DFT results

| Compound | Symmetry | Method | Gap slope with pressure [meV/GPa] | Computed gap slope with log volume [eV] | Computed least direct gap slope with log volume [eV] | Hydrostatic bulk modulus [GPa] |
|---|---|---|---|---|---|---|
| Ca2MgBi2 | P21/c | r²SCAN+rVV10 | -73.8 | 2.55 | 2.55 | 34.5 |